DFT results

VNb2TaC4 (space group P4/mmm), Hf substituting for Nb, 1 in 8; DFT-PBEsol (remark: doubtful: the cells may differ in a second way, such as a distortion that only some of them made, so their differences needn't come from the stated change); electronic density of states near the Fermi level (within about 0.4 eV) 0.436 states/eV per atom